First-principles data

compound	system	functional	remark	net unpaired spin on all calcium atoms combined [electrons]	net unpaired spin on all fluorine atoms combined [electrons]	net unpaired spin on all gallium atoms combined [electrons]	net unpaired spin on all nitrogen atoms combined [electrons]
gallium(III) nitride	(F(N)–Ca(Ga)) defect complex, spin-1/2 center with charge 0 and roughly C1 symmetry	DD-PBE0 on HSE06 geometries	this charge is never the stable one	0.08	0.11	0.48	0.33